First-principles data

With HSEsol, we obtain for the (010) surface of Sc2Te3 (C2/m) (18.2 Å film) (remark: doubtful: it includes the strain energy of another functional's geometry) an E_surf of 0.40 J/m^2. With DFT (r2SCAN), we obtain for a neutral Ba vacancy (6-fold site) in Ba2SiS4 (Ama2) (28-atom cell) a total spin moment ms of the cell of 2 μB and a maximum local spin moment of 0.286 μB.